Computed values

interstitial H near the interface of Si3N4 on the polar faces of Al0.25Ga0.75N, 0.1 Å into the amorphous Si3N4 from interface 2, the N face, (000-1), of Al0.25Ga0.75N against Si3N4, bonded to 1 N at charge +1, bonded to 1 Si at charge -1 by DFT (r2SCAN) (remark: one site in one model; shallow levels aren't counted) -> stable charge across the gap of Al0.25Ga0.75N 1 e